First-principles data

According to r2SCAN+rVV10, monoclinic Tl₂ThSn₂Te₅ (C2/m) has a magnetic moment of 0.00 μB/atom. According to a learned potential, quasi-harmonic to first order, on a structure that the potential relaxed and DFT didn't, cubic MgIrAl (F4̄3m) has a linear thermal expansion coefficient α_c at room temperature calculated with a machine learning interatomic potential of 8.6 ×10⁻⁶ K⁻¹. According to DFT-r2SCAN, monoclinic Li₃TiSbO₆ (C2) has a formation energy per atom of -2.37 eV per atom. At the DFT-HSE06 level, monoclinic CuScSe₂ (C2/m) shows a calculated E_gap of 1.54 eV. According to r2SCAN+rVV10, orthorhombic BaNiO₂ (Cmcm) (remark: without LO-TO splitting) has a highest optical phonon frequency at Γ of 609 cm⁻¹. According to DFT-r2SCAN, trigonal BaCd₂P₂ (P3̄m1) has a magnetic moment of 0.00 μB/atom. At the r2SCAN+rVV10 level, BaLa2GeF4 (R-3m) shows a formation energy per atom of -3.33 eV per atom. At the r2SCAN+rVV10 level, orthorhombic CaAu₂ (Imma) shows a flat-surface absorptance averaged over the solar spectrum of 40 %, a plasmonic FOM (−Re ε/Im ε) at 633 nm of 0.11 and a R at 633 nm of 49 %.